Simulation summary

a 5-layer stack of BN in Ab Bc Ca Ac Cb stacking, sites lettered from the bottom, anions in capitals; r2SCAN+rVV10 (remark: not checked against measurements); interlayer binding energy per unit area per interface 21.47 meV Å⁻²; electrostatic potential of the top vacuum region relative to the bottom one 364.9 mV; 2D sheet polarization normal to the plane (positive toward the top) 3.231 pC/m
the reaction cyclo[CCCH2CHCCCHCH]* → cyclo[CCCHCHCCCHCH]* + H* on Al/Ir-terminated IrAl(110); RPBE//rev-vdW-DF2; transition-state energy relative to the adsorbed reactant 1.18 eV
amorphous form of InGaZnO4, Zn atom (bonded to 4 O at 1.90 to 2.25 Å), no defects, quench #4; HSE06 on r2SCAN geometries (remark: such values missed their lab check; a learned potential made the glass; the sign means little, as η is near 1); ⁶⁷Zn quadrupolar coupling constant C_Q -28.0 MHz
O dangling bond (backed by one Si) with added H near the interface of SiO2 on Si(001) (model 3), z = 5.4 Å into amorphous SiO2, with z = 0 at interface 1; HSE06 (remark: one site in one model); integrated spin density in charge state 0 0.00 Bohr magnetons
β-Si3N4(0001) with 6.0 NH2 and 6.0 NH per nm², band of the antisymmetric N-H stretch of NH2 bonded to Mo (one mode per cell) at the reacting site after the step N-MoCl4* + NH3 → N-MoCl3(NH2)* + HCl (earlier: MoCl5 binds at N-H and loses Cl as HCl; one surface proton had also moved), 1.5 nm² cell; PBEsol (remark: the product may have lower forms); average interatomic distance in the bonds that stretch 1.024 Å
Os (P6_3/mmc, No. 194), H_i migration, tunneling neglected, along the fastest direction [001]; PBEsol + harmonic transition-state theory on rescaled r2SCAN geometries and vibrations (remark: the same calculation in r2SCAN missed its lab check on activation energies); log10 diffusivity (m²/s, T = 100 °C) -14.3; log10 diffusivity (m²/s, T = 400 °C) -10.7; log10 diffusivity (m²/s, T = 800 °C) -9.1; activation energy for diffusion from the Arrhenius slope at 400 °C 0.58 eV; log₁₀ of the diffusivity prefactor in m²/s at 400 °C -6.3
F atom elimination from ZrHF2 upon gas-phase electron capture to leave the ZrHF⁻ anion; ωB97M-V//ωB97X-D3(BJ) (remark: not checked against measurements); thermochemical onset at 0 K 6.10 eV
elementary step Me-amd_ads + CH3CH2OH_ads → HMe-amd_ads + CH3CH2O_ads on the (111) facet of Ir, HMe-amd: N,N'-dimethylacetamidine, Me-amd: N,N'-dimethylacetamidinate; harmonic transition-state theory on r2SCAN+rVV10//rev-vdW-DF2 (remark: the same calculation in rev-vdW-DF2 missed its lab check on barriers); lg(k_f/s⁻¹) at 200 °C, site-normalised, unit coverages 8.9; lg(k_f/s⁻¹) at 300 °C, site-normalised, unit coverages 9.4; lg(k_f/s⁻¹) at 400 °C, site-normalised, unit coverages 9.6; common logarithm of the rate constant of the back reaction in s⁻¹ per site, at 300 °C and unit coverages 13.0
gas-phase dissociative ionization e⁻ + Se(SiMe3)F → Se(SiMe3)⁺ + F + 2 e⁻; r2SCAN-D4//ωB97X-D3(BJ) (remark: not checked against measurements); thermochemical onset at 0 K 11.69 eV
gaseous GeH3(OMe), name: methoxygermane; ωB97M-V//ωB97X-D3(BJ) (remark: not checked against measurements; the ion is at best metastable); adiabatic electron affinity -0.67 eV; vertical electron detachment energy of the anion 1.12 eV
amorphous Al2O3 with 7.2 OH/nm², reaction O-[C3H9Si]* + GaMe3 → O-GaMe2* + [C3H9Si]Me (GaMe3 = trimethylgallium) at a full inhibitor layer of (dimethylamino)trimethylsilane (bound by SiMe3(NMe2) + H* → SiC3H9* + C2H7N; 2.7 per nm²), less one molecule per cell,, 1.11 nm² supercell; ωB97M-V//r2SCAN+rVV10 (remark: not checked against measurements; an unconfirmed saddle; one patch of a glass that a learned potential made; the slab has a lower form); transition-state energy relative to the separated reactants 1.00 eV; activation energy from the adsorbed state 2.31 eV
Li2AgIn (F-43m), r2SCAN structure; r2SCAN + SOC + Boltzmann transport with a constant relaxation time (remark: the same calculation in r2SCAN missed its lab check on Hall coefficients for a constant mean free path); normal Hall coefficient at 295 K (low field, negative for n-type conduction) 1.02 ×10⁻¹⁰ m³/C
rutile TiO2 with 1 Al for Ti and 1 Ta for Ti in 8 formula units, lowest arrangement found, (110) film clamped to the lattice of RuO2, space group Cm, the ideal rutile cell's axes a ≤ b; r2SCAN+rVV10 (remark: not checked against measurements; for one orientation of the dopants); lattice parameter along the a axis 4.499 Å; lattice constant b 4.499 Å; lattice constant c 3.106 Å; V/f.u. 31.43 Å^3; maximum lattice angle deviation from 90° 0.5 deg
cyclo[C(C(CH3)2)CH(O)CHC(CH2)CHCH]* → cyclo[C(C(CH2)(CH3))CH(O)CHC(CH2)CHCH]* + H* on Ru(0001); harmonic transition-state theory on optB88-vdW//rev-vdW-DF2 (remark: the same calculation in rev-vdW-DF2 missed its lab check on barriers); log10 of the rate constant of the forward reaction in s⁻¹ at 200 °C 13.0; log10 of the rate constant of the forward reaction in s⁻¹ at 300 °C 13.0; log10 of the rate constant of the forward reaction in s⁻¹ at 400 °C 12.9; common logarithm of the rate constant of the back reaction in s⁻¹ per site, at 300 °C and unit coverages 6.6
Pca2₁ Hf0.5Zr0.5O2, uniform cation-plane-crossing switching path through Pbcm (oxygen crosses), (001) film, ε_biax = +3%, one quasirandom Hf16Zr16O64 cell; HSE06 on r2SCAN+rVV10 geometries (remark: not checked against measurements); energy barrier for polarization reversal 203.7 meV per formula unit
gaseous Rh(CO)(PH3), name: carbonyl(phosphine)rhodium; ωB97X-D3(BJ); Rh–C distance 1.909 Å; Rh–P distance 2.311 Å; θ(C–Rh–P) 178 deg